Calculated properties

Q: What does r2SCAN ΔSCF give for In on Hf's site in monoclinic HfO2 (P21/c) (charge -1, atom: Hf with 7 O at 1.99 to 2.27 Å, 3.9 Å from the defect) (remark: such values missed their lab check, which had only other elements; the frozen core may make Hf's shifts 10 to 20% too large)?
A: The E$_B$(Hf 4f) − E$_B$(Hf 4f, perfect crystal) is -0.30 eV, the Hf 4f initial-state CLS vs. defect-free bulk is -0.30 eV and the ΔE$_B$(Hf 4f) due to final-state effects (vs. the pristine host) is 0.00 eV.

Q: What does HSE06 ΔSCF give for a Hf atom (bonded to 6 O at 2.07 to 2.33 Å; 2.0 Å from the defect's centre; 1.4 Å into the monoclinic HfO2 from the interface) at an O vacancy (charge 0; 1.5 Å into the monoclinic HfO2 from the interface) in a stack of monoclinic HfO2(001) on amorphous SiO2 (remark: atoms' shifts narrowly missed their lab check; one small model of the interface; the frozen core made Hf's shifts 21% too large in test molecules)?
A: The Hf 4f binding energy shift with respect to the average peak position within the monoclinic HfO$_2$ without the defect is 0.22 eV.

Task: estimate the HSE06 ΔSCF result for a Hf atom (bonded to 1 H at 1.98 Å and 6 O at 2.03 to 2.30 Å; bonded to the added H; 5.7 Å into the amorphous HfO2 from the interface) at interstitial H (charge -1; 4.2 Å into the amorphous HfO2 from the interface) in a stack of a-HfO$_2$/a-Al$_2$O$_3$ stack (remark: atoms' shifts narrowly missed their lab check; one small model of the interface; includes a wider rearrangement of the stack; the frozen core made Hf's shifts 21% too large in test molecules).
Answer: ΔBE (Hf 4f, same atom, with defect minus without) -0.24 eV

Q: What does HSE06 ΔSCF on r2SCAN geometries give for La on Hf's site in HfZrO4 (Pc) (polar orthorhombic phase, Hf and Zr in alternate (001) planes, charge -1, atom: Hf with 7 O at 1.98 to 2.28 Å, 3.8 Å from the defect) (remark: such values missed their lab check, which had only other elements; the frozen core may make Hf's shifts 10 to 20% too large)?
A: The E$_B$(Hf 4f) − E$_B$(Hf 4f, perfect crystal) is -0.27 eV.

Q: What does PBEsol ΔSCF on HSE06 geometries give for a Hf atom (bonded to 7 O at 2.04 to 2.23 Å; 6.2 Å from the defect's centre; 4.0 Å into the orthorhombic Hf0.5Zr0.5O2 from the interface) at interstitial H (charge +1; 2.2 Å into the orthorhombic Hf0.5Zr0.5O2 from the interface) in a stack of orthorhombic Hf0.5Zr0.5O2(100) on amorphous SiO2 (remark: atoms' shifts narrowly missed their lab check; one small model of the interface; the alloy is an ordered stand-in; the frozen core made Hf's shifts 21% too large in test molecules)?
A: The core-level Hf 4f binding-energy shift (relative to the mean line inside the orthorhombic Hf0.5Zr0.5O2 without the defect) is 0.03 eV, the initial-state part of the Hf 4f shift (relative to the mean line inside the orthorhombic Hf0.5Zr0.5O2 without the defect) is 0.01 eV and the final-state (screening) component of the Hf 4f binding-energy shift with respect to the mean peak position inside the orthorhombic Hf$_{0.5}$Zr$_{0.5}$O$_2$ without the defect is 0.02 eV.

Task: estimate the LAK ΔSCF on r2SCAN geometries result for a Hf atom (bonded to 5 O at 1.99 to 2.09 Å; 3.5 Å into the amorphous HfO2 from the electrode's outer plane) in a stack of TiN(001)/a-HfO$_2$/TiN(001) stack with 5.2 extra O atoms per nm² (remark: atoms' shifts narrowly missed their lab check; one small model of the interface; the stack has a lower, rebuilt form; the shift's zero is unsure by a few tenths of an eV; the frozen core made Hf's shifts 21% too large in test molecules).
Answer: E$_B$ − ⟨E$_B$⟩ for Hf 4f (average taken in amorphous HfO$_2$, 3–5.5 Å from the metal) 0.02 eV